| compound | symmetry | method | remark | net magnetization [μB per atom] |
|---|---|---|---|---|
| Ho3Cu2Si4 | P-62m | DFT (r2SCAN) | 4f moments left out | 0.00 |